Relaxed structures from a DFT study of the reaction Rh(CH2CHCH2)(CO)2* → Rh(CO)2* + CH2CHCH2* on Si-terminated MnP-type RhSi(011) (axes b < a < c) precovered with 20.2 Rh per nm²

They can include metastable forms and reference structures, such as a clean host or a free molecule. Learned potentials proposed many of the starting structures, and made any amorphous part.

A slab (Rh80Si48), relaxed in rev-vdW-DF2 with the first 48 atoms held:
128
Lattice="13.2151 0 0 -5.5688 11.9845 0 0 0 27.5" pbc="T T F"
Si 12.645 1.027 6
Si 5.431 1.414 6
Si 7.949 4.023 6
Si 0.735 4.41 6
Si 3.253 7.019 6
Si 9.255 7.406 6
Si -1.443 10.016 6
Si 4.559 10.403 6
Rh 10.353 0.718 6.726
Rh 1.421 2.201 6.726
Rh 5.657 3.714 6.726
Rh 9.94 5.197 6.726
Rh 0.961 6.71 6.726
Rh 5.244 8.194 6.726
Rh -3.735 9.707 6.726
Rh 0.548 11.19 6.726
Rh 3.475 0.243 6.992
Rh 7.711 1.756 6.992
Rh -1.221 3.239 6.992
Rh 3.015 4.752 6.992
Rh 7.298 6.235 6.992
Rh -1.681 7.748 6.992
Rh 2.602 9.231 6.992
Rh 6.838 10.744 6.992
Si 3.701 2.543 7.718
Si 9.702 2.93 7.718
Si -0.995 5.539 7.718
Si 5.006 5.926 7.718
Si 7.524 8.535 7.718
Si 0.31 8.922 7.718
Si 2.828 11.531 7.718
Si -4.386 11.918 7.718
Si 0.161 2.173 8.795
Si 6.162 2.559 8.795
Si 8.68 5.169 8.795
Si 1.466 5.556 8.795
Si 3.984 8.165 8.795
Si -3.23 8.552 8.795
Si -0.712 11.161 8.795
Si 5.289 11.548 8.795
Rh 6.848 0.35 9.521
Rh 11.084 1.863 9.521
Rh 2.152 3.346 9.521
Rh 6.388 4.859 9.521
Rh -2.544 6.343 9.521
Rh 1.692 7.856 9.521
Rh 5.975 9.339 9.521
Rh -3.004 10.852 9.521
Rh 3.74 5.902 9.749
Rh 8.059 7.417 9.728
Rh 4.228 1.409 9.775
Rh 8.446 2.942 9.778
Rh -0.48 4.409 9.774
Rh -0.94 8.93 9.792
Rh 3.362 10.39 9.789
Rh 7.573 11.912 9.758
Si 1.954 1.071 10.521
Si 4.407 3.733 10.537
Si 10.469 4.078 10.523
Si 5.77 7.068 10.471
Si 9.096 0.722 10.56
Si -0.3 6.736 10.553
Si 8.229 9.718 10.559
Si 1.119 10.042 10.551
Si 0.862 3.349 11.538
Si 9.471 6.422 11.54
Si 5.587 0.346 11.558
Si 11.596 0.727 11.566
Si 2.243 6.69 11.553
Si 4.76 9.263 11.574
Si -2.5 9.735 11.59
Si 6.832 3.772 11.704
Rh 7.204 6.112 12.099
Rh 3.317 0.082 12.278
Rh 7.588 1.535 12.267
Rh 11.778 3.079 12.294
Rh 2.863 4.451 12.281
Rh -1.763 7.569 12.339
Rh 2.487 9.002 12.322
Rh 6.75 10.552 12.277
Rh 9.093 4.068 12.418
Rh 4.503 6.907 12.433
Rh 0.625 1.036 12.456
Rh 4.936 2.542 12.472
Rh 0.21 5.538 12.487
Rh 8.767 8.58 12.536
Rh -0.211 10.012 12.463
Rh 4.066 11.459 12.508
Si 9.594 1.992 13.522
Si 2.79 2.068 13.626
Si -1.813 5.123 13.725
Si 0.242 7.974 13.722
Si -4.487 10.987 13.707
Si 2.027 10.991 13.686
Rh 5.62 0.289 13.939
Rh 0.8 3.28 13.913
Rh 9.441 6.328 13.924
Rh 5.063 9.084 13.889
Rh 11.538 0.791 13.959
Rh 6.169 4.56 13.987
Rh 2.163 6.676 13.954
Si 6.789 7.508 13.961
Rh -2.492 9.854 14.006
Si 3.809 4.531 14.464
Rh 7.222 2.192 14.832
Rh 3.281 0.322 15.112
Rh 11.56 3.199 15.081
Rh 8.862 4.008 15.089
Rh 2.658 9.131 15.12
Rh 0.63 0.92 15.207
Rh 4.744 2.446 15.238
Rh 4.489 6.839 15.224
Rh -1.614 7.664 15.173
Rh -0.057 9.871 15.18
Rh 6.901 10.637 15.169
Rh 0.006 5.301 15.349
Rh 8.668 8.398 15.285
Rh 4.303 11.065 15.289
Rh 7.408 6.118 15.742
Rh 9.521 1.542 15.77
Rh 2.31 2.938 15.918
Rh 1.886 11.748 15.85
Rh 10.661 5.481 16.091
Rh 0.889 7.578 16.074
Rh -3.904 10.691 16.146
Rh 6.205 8.434 16.2
Rh 2.604 5.459 16.254
Rh 5.241 4.681 16.481
